Calculated properties

Task: estimate the DD-PBE0 on HSE06 geometries result for a substitutional iron impurity at the tin site in rutile tin dioxide (space group P4$_{2}$/mnm) (charge +1, spin 3/2, about D2h symmetry, nucleus: Sn with 6 O at 2.04 to 2.12 Å, 3.17 Å from the atom with the most spin, mean of 2 alike) (remark: the ground state is unsure; the isotropic part lacks core polarization).
Answer: isotropic ¹¹⁹Sn hyperfine coupling a -83.1 MHz and axial ¹¹⁹Sn hyperfine coupling b (A∥ = a + 2b) -3.95 MHz